Calculated properties

According to PET-MAD-S 1.6 (machine-learned potential), the strontium cadmium silicide SrCdSi in #187 (remark: without LO-TO splitting) has a maximum zone-center phonon frequency (no LO-TO splitting) of 266 1/cm.

At the PBEsol level, CsCl-type SbIn in Pm-3m shows an E_form of 0.09 eV atom⁻¹. When SbIn (zincblende, F-43m) is measured, the formation enthalpy is -29.3 kJ/mol, or -0.152 eV/atom (298 K).